When tetrakis(ethylmethylamido)hafnium adsorbed on a full inhibitor layer of (dimethylamino)trimethylsilane (bound by SiMe3(NMe2) + H* → SiC3H9* + C2H7N; 2.8 per nm²), less one molecule per cell, on amorphous SiO2 with 4.1 OH per nm² (1.45 nm² cell, gas at 10 Pa) is calculated with transition-state theory on optB88-vdW//r²SCAN+rVV10 (remark: not checked against measurements; one patch of a glass that a learned potential made; the slab has a lower form; with estimated vibrations), the common logarithm of the fraction of sites occupied by the intact molecule at equilibrium at 250 °C, disregarding reactions is -6.0.